DFT results

We ran WC on monoclinic Y4Ni2Si3Ge (Cm, monoclinic) (remark: doubtful: it includes the strain energy of another functional's geometry) and found that its energy of mixing from Y2NiSi2 and Y2NiGe2 in the C2/m structure is 7.204 meV/atom.